compound  symmetry  case  experiment  theory  remark  result
Hg₂ZnSe₂Te  No. 119  -  -  PET-OMat-S (machine-learned potential)  -  V/N 30 A^3/atom
Cu2GeTe3  Imm2  -  Cu2GeTe3 (phase not stated): formation enthalpy = -92 kJ/mol (298 K, EMF)  TPSS  doubtful: it includes the strain energy of another functional's geometry  formation energy 0.0 eV/atom
Cd2Zn3S4Te  R3m  -  -  HSE06  -  theoretical band gap 0.5 eV
Rb2NaInI4  P2/m  +1.5% biaxial strain in the (100) plane  -  PET-OMAD-S+D3(BJ) (machine-learned potential)  -  strain energy 0.952 meV atom⁻¹; avg. in-plane stress (+ = tension) 0.246 GPa
ScRh2NiB  P4/mmm  +3% biaxial strain in the (110) plane, other dimensions held  -  PBEsol  -  average DOS within approximately ±0.2 eV of the Fermi level 0.072 states/eV per atom; strain energy 30.92 meV atom⁻¹; avg. in-plane stress (+ = tension) 12.03 GPa
W₂TaSi₆  No. 69  -  -  r2SCAN+SOC  -  average DOS within approximately ±0.2 eV of the Fermi level 0.246 states/eV per atom
Ca₂EuZn₂Ga  No. 139  -  -  PET-OMat-S (machine-learned potential)  -  V/N 25 A^3/atom
WMoRu  No. 129  on the lattice of NbMoRu  -  HSE12s  -  theoretical band gap 0.0 eV
TlCdBiCl6  P312  -  -  PBEsol  -  V/N 31 A^3/atom
FeRh₃Al₂  No. 123  +1.5% uniaxial strain along [100]  -  PBEsol+SOC  -  average DOS within approximately ±0.2 eV of the Fermi level 0.552 states/eV per atom; largest local magnetic moment (spin contribution) 3.138 μB; largest orbital moment magnitude on any atom 0.066 μB
La₂Se₂HF  No. 187  -  -  LDA  doubtful: it includes the strain energy of another functional's geometry  formation energy -2.4 eV/atom
NbWMo2  F-43m  -  -  r2SCAN  -  V/N 16 A^3/atom